| formula | space group | functional | electron Fermi-surface complexity factor from one-shot GW | smallest principal electron effective mass (G₀W₀) [m_0] | maximum eigenvalue of the G0W0 electron effective mass tensor [m_0] | assured Fermi surface complexity factor for electrons from G0W0 | assured electron density-of-states effective mass (G0W0) [m_0] |
|---|---|---|---|---|---|---|---|
| IrSb₂ | P2₁/c | G0W0@r²SCAN | 4.5 | 0.46 | 2.07 | 3.6 | 2.07 |
| ordered ZnSe₀.₂S₀.₈ | I4̄ | G0W0@r²SCAN | 1 | 0.19 | 0.19 | 1 | 0.18 |
| ilmenite-type ZnTiO₃ | R3̄ | G0W0@r²SCAN | 7.7 | 2.90 | 6.37 | 7.5 | 10.54 |
| Sr₄Nb₂O₉ | P6₃/m | G0W0@r²SCAN | 0.8 | 1.98 | 3.51 | 0.8 | 1.97 |
| Zn5TeSe4 | I-4m2 | G0W0@r²SCAN | 0.9 | 0.14 | 0.14 | 0.9 | 0.14 |
| SiS | Cmc2₁ | G0W0@r²SCAN | 3 | 0.15 | 4.72 | 3 | 0.75 |
| SrNb₆O₁₆ | Amm2 | G0W0@r²SCAN | 1.7 | 0.33 | 3.60 | 1.5 | 0.98 |